Simulation summary

According to r2SCAN, Na₂ZnP₂O₇ (No. 136) has a rate of change of the band gap with pressure of 53.2 meV/GPa, a calculated bandgap volume deformation potential αV of -3.08 eV, a calculated slope of the minimum direct gap vs. ln(V/V0) of -3.08 eV and a bulk modulus under hydrostatic loading of 57.9 GPa.

According to r2SCAN+U, BaFe₂Nb₂(PO₄)₆ (No. 14) has a rate of change of the band gap with pressure of 44.9 meV/GPa, a calculated bandgap volume deformation potential αV of -5.68 eV, a calculated slope of the minimum direct gap vs. ln(V/V0) of -5.65 eV, a relative change in magnetic moment per unit volumetric strain, (dM/M)/(dV/V) of 0.02 and a bulk modulus under hydrostatic loading of 126 GPa.

At the r2SCAN level, Ca₂Mg(BO₃)₂ (No. 12) shows a rate of change of the band gap with pressure of 23.7 meV/GPa, a calculated bandgap volume deformation potential αV of -2.85 eV, a calculated slope of the minimum direct gap vs. ln(V/V0) of -3.13 eV and a bulk modulus under hydrostatic loading of 120 GPa.

At the r2SCAN level, LaMnN₂ (No. 59) shows a rate of change of the band gap with pressure of -9.8 meV/GPa, a calculated bandgap volume deformation potential αV of 1.57 eV, a calculated slope of the minimum direct gap vs. ln(V/V0) of 1.10 eV, a relative change in magnetic moment per unit volumetric strain, (dM/M)/(dV/V) of 0.48 and a bulk modulus under hydrostatic loading of 160 GPa.